- MgCu₄Sn (space group F4̄3m, #216): DFT-r2SCAN (remark: doubtful) density of states within about 0.2 eV of the Fermi level 0.140 states/eV per atom
- PtNi₃AuZn₃ (space group P4̄m2, #115), (100) biaxial strain, ε = +0.8%: DFT (LDA) (remark: doubtful: the average over energy may be far from the value at the Fermi level itself, and can even change the other way) density of states within about 0.2 eV of the Fermi level 0.672 states/eV per atom
- TiSe₂, two-dimensional (2D) nanosheet: DFT-PBE density of states within about 0.2 eV of the Fermi level 0.301 states/eV per atom, mean in-plane Young's modulus of the sheet 59.76 N/m
- PbMnAs₂ (space group R3m, #160), 4 GPa: DFT-PBE density of states within about 0.2 eV of the Fermi level 0.537 states/eV per atom, mean Fermi velocity 4.360 10⁵ m/s, spin polarisation near the Fermi level -4.49 %, largest spin moment on one atom 3.308 μB
- Na4AuBiS4 (space group C2/m), -3.6% uniaxial strain along [010]: DFT-PBEsol density of states within about 0.2 eV of the Fermi level 0.433 states/eV per atom, energy relative to the unstrained cell 6.517 meV/atom, uniaxial stress, positive in tension -2.204 GPa
- HfTiSi₄ (space group F222, #22), ε_[001] = +2%, uniaxial: DFT-PBE density of states within about 0.2 eV of the Fermi level 0.358 states/eV per atom, energy relative to the unstrained cell 6.625 meV/atom, uniaxial stress, positive in tension 6.760 GPa
- MgSc7 (space group P-6m2), +1.2% biaxial strain in the (0001) plane: DFT-PBE density of states within about 0.2 eV of the Fermi level 1.874 states/eV per atom
- Cd2SSe (space group P4/mmm), at 6 GPa: PBE+D3 density of states within about 0.2 eV of the Fermi level 0.096 states/eV per atom
- Nb2ZrC (space group P63/mmc): DFT (LDA) density of states within about 0.2 eV of the Fermi level 1.050 states/eV per atom
- Mo₃Ru₅ (space group Pmm2, #25), (001) biaxial strain, ε = +3%: DFT-PBE density of states within about 0.2 eV of the Fermi level 1.092 states/eV per atom, energy relative to the unstrained cell 37.12 meV/atom, mean in-plane stress, positive in tension 13.37 GPa
- ZnSiN₂ (space group P6̄m2, #187): r²SCAN+D3(BJ) density of states within about 0.2 eV of the Fermi level 0.257 states/eV per atom, mean Fermi velocity 5.180 10⁵ m/s
- C₃Si₇ (space group Imm2, #44): DFT-PBEsol density of states within about 0.2 eV of the Fermi level 0.164 states/eV per atom
- InBPAs (space group Pmm2, #25): DFT-PBEsol (remark: doubtful) density of states within about 0.2 eV of the Fermi level 0.094 states/eV per atom
- PtNi₃Si₄ (space group Pm, #6), sheared by +1.12% between the [100] and [010] axes: DFT (LDA) density of states within about 0.2 eV of the Fermi level 0.272 states/eV per atom, energy relative to the unstrained cell 0.619 meV/atom, shear stress 1.431 GPa
- HfMoN₂ (space group P6̄m2, #187), (0001) biaxial strain, ε = +1%: DFT-r2SCAN density of states within about 0.2 eV of the Fermi level 0.578 states/eV per atom, energy relative to the unstrained cell 3.161 meV/atom, mean in-plane stress, positive in tension 4.841 GPa
- CuBiF₄ (space group Cmmm, #65): DFT-PBEsol (remark: doubtful) density of states within about 0.2 eV of the Fermi level 0.359 states/eV per atom
- AlBP2 (space group P-3m1), on the lattice of AlBAs2: PBE+D3(BJ) density of states within about 0.2 eV of the Fermi level 0.342 states/eV per atom
- ZrWSe₅ (space group I4mm, #107): DFT-PBE density of states within about 0.2 eV of the Fermi level 0.573 states/eV per atom
- BaFe₂HfO₆ (space group P4/mmm, #123): DFT-PBEsol density of states within about 0.2 eV of the Fermi level 0.515 states/eV per atom, spin polarisation near the Fermi level -54.22 %
- Pt₂Ni₂SiGe₃ (space group Pm, #6): DFT-PBEsol density of states within about 0.2 eV of the Fermi level 0.281 states/eV per atom
- AlB2-type NbB2 (space group P6/mmm): optB86b-vdW density of states within about 0.2 eV of the Fermi level 0.354 states/eV per atom, mean Fermi velocity 8.009 10⁵ m/s
- Hf2TiCN2 (space group I4mm), +1% biaxial strain in the (001) plane: LAK density of states within about 0.2 eV of the Fermi level 0.308 states/eV per atom
- TeSe₃ (space group P4/mmm, #123), ε_[001] = +0.8%, uniaxial: DFT-PBEsol density of states within about 0.2 eV of the Fermi level 0.506 states/eV per atom, mean Fermi velocity 12.47 10⁵ m/s, uniaxial stress, positive in tension 0.840 GPa
- CoCu (space group P6̄m2, #187): DFT-PBE density of states within about 0.2 eV of the Fermi level 1.002 states/eV per atom, mean Fermi velocity 3.232 10⁵ m/s, spin polarisation near the Fermi level -67.35 %, largest spin moment on one atom 1.726 μB, Drude plasma energy (mean over directions) 6.534 eV, Drude plasma energy (in the basal plane) 6.888 eV
- RuNiAl₃ (space group I4mm, #107): SCAN density of states within about 0.2 eV of the Fermi level 0.301 states/eV per atom
- AlAu (space group R3̄m, #166): DFT (LDA) density of states within about 0.2 eV of the Fermi level 0.337 states/eV per atom
- CuGaO₂ (space group P6₃/mmc, #194), same cell size and shape as CuInO₂: DFT-PBEsol (remark: doubtful) density of states within about 0.2 eV of the Fermi level 0.066 states/eV per atom
- Si₄CGe₃ (space group Amm2, #38), ε_[010] = -1.6%, uniaxial: DFT-PBEsol (remark: doubtful) density of states within about 0.2 eV of the Fermi level 0.135 states/eV per atom
- TiMo (space group Cmmm), -2.4% uniaxial strain along [010]: PBEsol+SOC density of states within about 0.2 eV of the Fermi level 1.294 states/eV per atom, mean Fermi velocity 4.207 10⁵ m/s
- ZrMoN₂ (space group P3̄m1, #164): DFT-PBEsol density of states within about 0.2 eV of the Fermi level 0.323 states/eV per atom, mean Fermi velocity 3.606 10⁵ m/s
- Pt₂Pd₂GeSi₃ (space group Pm, #6), (001) biaxial strain, ε = +0.5%: DFT-PBE density of states within about 0.2 eV of the Fermi level 0.279 states/eV per atom, energy relative to the unstrained cell 0.387 meV/atom, mean in-plane stress, positive in tension 0.987 GPa
- Nb₂CSb MAX phase: DFT (LDA) density of states within about 0.2 eV of the Fermi level 0.552 states/eV per atom